First-principles data

W4Mo3 [C2/m] | DFT-PBE | DOS within ~0.2 eV of E_F 0.532 states/eV per atom
NiAs-type TiTe [P6_3/mmc] | DFT (LDA) | DOS within ~0.2 eV of E_F 0.694 states/eV per atom